hybrid DFT (HSE06) gives Sr$_2$AsCl (space group R-3m) a computed E$_g$ (direct) of 2.050 eV, an orientationally averaged effective hole mass (harmonic average) of 0.669 mₑ, a Voigt–Reuss–Hill shear modulus of 17.24 GPa, a Hill-averaged Young's modulus of 43.25 GPa, a single-crystal elastic constant C11 of 62.82 GPa and a single-crystal elastic constant C12 of 20.01 GPa.